- Cu (space group Fm-3m), Mn_Cu–S_Cu defect pair, supercell of 108 sites, pair distance 2.50 Å, ideal sites 2.53 Å apart, 4 shared host neighbours: r²SCAN change in the relaxation volume on pairing -0.1 Å³, largest displacement of a host atom 0.10 Å, Bader charge of Mn 0.76 e, shortest Mn-Cu distance 2.57 Å, displacement of Mn off the lattice site 0.03 Å, Bader charge of S -0.80 e
- Mo (space group Im-3m), substitutional-interstitial Si-N pair (Si on the Mo site), separated by 3.53 Å, 2 host atoms adjacent to both, 6 Mo around N, 108-site supercell: r²SCAN change in the relaxation volume on pairing 0.0 Å³, largest displacement of a host atom 0.37 Å, Bader charge of Si -0.54 e, shortest Si-Mo distance 2.71 Å, displacement of Si off the lattice site 0.04 Å, Bader charge of N -1.51 e